MACE-MPA-0 (machine-learned potential) predicts that monoclinic ordered Al0.625In0.125Ga0.25Sb0.25As0.75 (Pm, no. 6) (+2% uniaxial strain parallel to [010]) has a volume of 25.8 Å³ per atom.
PBE predicts that orthorhombic AuHgPb8 (C222, no. 21) (-3% equibiaxial strain in (010)) has a volume of 30.4 Å³ per atom.
PBEsol predicts that orthorhombic ordered GaP0.75As0.25 (Amm2, no. 38) has a volume of 20.7 Å³ per atom.
Stillinger-Weber (force field) gives trigonal Hg3Zn3SeTe5 (P3m1, no. 156) (+0.5% equibiaxial strain in (0001)) a volume of 30.0 Å³ per atom.